Simulation summary

HSE06 hybrid DFT predicts that C4 Hf1 Si1 Ti2 [P3m1, no. 156] has a calculated bandgap energy of 1.4 eV.
MACE-MPA-0 (machine-learned potential) predicts that Ca1 Pt3 Sc2 [P4/mmm, no. 123] has an E_form of -1.1 eV/atom.
PET-OMat-S (machine-learned potential) gives Os1 Pb1 Sn1 [Ima2, no. 46] an E_form of 0.4 eV/atom.
DFT (PBEsol) gives Bi1 Co1 Sb1 Sn1 [Pm, no. 6] a crystal density of 7.282 g/cm^3, an average distance from each atom to its closest neighbor of 2.567 Å, a unit cell dimension a of 7.368 Å, a lattice constant b of 4.270 Å, a unit-cell parameter c of 7.371 Å and a cell angle beta (conventional cell) of 90.71 °.
DFT (PBEsol) predicts that Ag1 La1 O4 Ti1 [P4/nmm, no. 129] (under an applied pressure of 9 GPa) has a calculated direct band gap of 2.648 eV.
BLYP predicts that Ba1 Ge2 Ni1 [Cmcm, no. 63] has a density of states within about 0.2 eV of the Fermi energy of 0.665 states/eV per atom.
PBEsol+DMFT predicts that I1 K1 Ni2 O6 [R3, no. 146] (remark: not the ground state) has a calculated bandgap energy of 1.8 eV.
HSE06 hybrid DFT predicts that Ge2 O7 Sr3 [I4/mmm, no. 139] (uniaxially strained by -3% along [110]) has a calculated bandgap energy of 3.5 eV.
DFT (PBEsol) predicts that Fe1 O6 Ru1 Sr1 [P-31c, no. 163] (remark: doubtful) has a polycrystalline transverse sound velocity of 3.010 km s⁻¹ and a θD from elastic constants of 429.2 K.
HSE06 hybrid DFT predicts that Ba1 Ca5 O8 Zr1 [Immm, no. 71] has a cell volume per atom of 16 A^3/atom.
DFT (PBEsol) gives Cl5 Ni1 Rb2 [I4mm, no. 107] an elastic tensor component C33 of 19.57 GPa, an elastic tensor component C44 of 8.13 GPa, a largest atomic spin magnetic moment of 0.648 μB, a νH of 0.287, a vL (polycrystal) of 2.750 km s⁻¹ and a polycrystalline transverse sound velocity of 1.502 km s⁻¹.
r2SCAN meta-GGA gives TaCu3Al2 [P63/mmc] a density of states within about 0.4 eV of the Fermi energy of 0.328 states/eV per atom.
DFT (PBEsol) predicts that Ta2W2Cu [I4/mmm] has a compression modulus of 245 GPa.
HSE06+D3 gives XeF2 [I4/mmm] (at 8 GPa) a unit cell dimension a of 3.820 Å, a unit-cell parameter c of 6.838 Å, a crystal density of 5.634 g/cm^3, an average distance from each atom to its closest neighbor of 1.987 Å, a minimum distance from Xe to its nearest neighbors of 1.987 Å and a distance from xenon to the furthest atom in its first coordination sphere of 1.987 Å. Experimentally, XeF2 (body-centered tetragonal, I4/mmm) at ambient pressure has a = 4.315, c = 6.995 Å. Experimentally, XeF2 (body-centred tetragonal, I4/mmm) at ambient pressure has a density of 4.32 g/cm³ (298 K).
revTPSS gives Cd1 K1 O2 Rb1 [I4mm, no. 107] a directionally averaged hole effective mass (harmonic mean) of 2.163 m_e.
DFT (PBEsol) gives Ca1 Ge2 Mg2 [I4/mmm, no. 139] a cell volume per atom of 22 A^3/atom.
HSE06 hybrid DFT gives TlAuCdS2 [P2/c] a calculated direct band gap of 2.218 eV.
DFT (PBEsol) gives ordered Cd0.25Hg0.25Zn0.5Se [Pm, no. 6] a Voigt–Reuss–Hill shear modulus of 20.39 GPa, a Young's modulus (Voigt–Reuss–Hill average) of 54.68 GPa, a νH of 0.341, a vL (polycrystal) of 3.678 km s⁻¹ and a polycrystalline transverse sound velocity of 1.808 km s⁻¹.
DFT (PBEsol) gives Ir2 Te1 [P6_3/mmc, no. 194] a compression modulus of 207 GPa.
optB86b-vdW+SOC gives Pt4NiAg [P4/mmm] (spins alternating (110) planes) (remark: doubtful: differences from other cells or methods may come from unequal k-meshes, smearings or other settings) a density of states within about 0.4 eV of the Fermi energy of 1.233 states/eV per atom.
optPBE-vdW predicts that Sc3 Zn1 [Pm-3m, no. 221] has an E_form of -0.1 eV/atom.
HSE06 hybrid DFT gives Ba2 Ni1 Pd1 Sb2 [P-6m2, no. 187] (+2.4% equibiaxial strain in (0001), other strain components zero) (remark: doubtful: the cells may be in different spin or electronic states, so their differences needn't come from the stated change) a mean in-plane stress σ∥ (positive = tensile) of 3.254 GPa.
HSE06 hybrid DFT predicts that Hg2Zn3Te5 [R3m] has a unit cell dimension a of 4.461 Å, a unit-cell parameter c of 54.76 Å, a crystal density of 6.519 g/cm^3 and an average distance from each atom to its closest neighbor of 2.696 Å.
HSE06 hybrid DFT predicts that Li2 Ni1 O4 Pb1 [P2/m, no. 10] has a me* of 0.42 m_e.